DFT results

Formula; Case; Functional; Remark; ΔBE(C 1s) vs. C bonded to 3 H and C in SiH3(NiPr2)(g) [eV]
dried amorphous SiO2, with strained, exposed Si and 1.4 free OH per nm²; "C atom (bonded to 3 H and C; one of 4 alike) of intact adsorbed SiH3(NiPr2), coverage 0.69 per nm²"; HSE06 ΔSCF on r2SCAN+rVV10 geometries; "not checked against measurements; one small patch, and a learned potential made the glass; the surface is metastable, as it has a lower form; at best metastable, as a reacted form is lower"; 0.23